First-principles data

DFT-PBE predicts that Hf₅CN₄ (C2/m) has a N(E) within ~0.2 eV of E_F of 0.280 states/eV per atom. mBJ gives MgB2ZrO6 (R-3) a theoretical E_g^dir of 5.332 eV.